Calculated properties

BiCl⁺ formation from gas-phase BiCl2 (e⁻ + BiCl2 → BiCl⁺ + Cl + 2e⁻); ωB97M-V//ωB97X-D3(BJ) (remark: not checked against measurements); minimum energy thermochemically required for the reaction at 0 K 10.93 eV
interstitial oxygen at the commensurate interface between C54-phase TiSi2(001) and titanium-terminated TiN(111), 1 solute per 1.38 nm², 7:19 surface-cell coincidence, twist 4.2°, TiN strain -3.1% and -3.6%, axes set so that a < b < c; PBEsol (remark: the same calculation in r2SCAN missed its lab check; an idealized interface, with no sites tried inside the TiN; the host has moments that may be an artifact; the interface was relaxed in a higher electronic state; the conductor would break within itself first); solute-induced change in the work of separation per solute atom in the Rice-Wang model, solute on the TiSi2 side after fracture (negative = embrittling) -0.26 eV